First-principles data

[LAK on r2SCAN geometries] amorphous InGaZnO4 (a-InGaZnO4), Zn atom (neighbours O at 1.91, 1.98, 1.98 and 2.09 Å; nearest metal Zn at 2.98 Å; 2.79 Å from the defect) at interstitial H (charge +1; as a hydroxyl; nearest metals In at 2.4 Å, In at 2.7 Å, Zn at 2.8 Å, Ga at 2.8 Å and In at 2.9 Å) (remark: such values missed their lab check; a learned potential made the glass): ⁶⁷Zn C_Q = -25.0 MHz, η_Q = 0.41